formula, space group, system, functional, remark, result
HgF, I4/mmm, at 1 GPa, rev-vdW-DF2, without LO-TO splitting, top zone-centre optical mode 329 cm⁻¹
Ni5ZrSc4, P4/mmm, -, MS-B86bl, -, density of states N(E) averaged over approximately E_F ± 0.2 eV 0.774 states/eV per atom